Simulation summary

| crystal | space group | case | theory | DOS near EF (about ±0.4 eV) [states/eV per atom] |
|---|---|---|---|---|
| Sr4Mg3Al | P4/mmm | neutral point defect Mg_Sr (8-fold site), supercell size: 32 atoms | HSE12 | 0.629 |
| TaS2 | R-3m | Bi substituting for Ta, 1 in 8 | rVV10 | 0.443 |
| MgLa2Cu2 | P4/mbm | - | BEEF-vdW | 0.950 |
| La3GaB | C2/m | - | r2SCAN meta-GGA | 0.750 |
| CuNi5Te8 | I-4m2 | - | BLYP | 0.640 |
| Zr5C3N2 | R-3m | neutral N vacancy, 40-atom cell | HSE06 hybrid DFT | 0.177 |
| Mg3Y3Pt2Al | P31m | neutral point defect V_Pt, supercell size: 54 atoms | rSCAN | 0.664 |
| Au4Ag7 | P-6m2 | - | r2SCAN meta-GGA | 0.275 |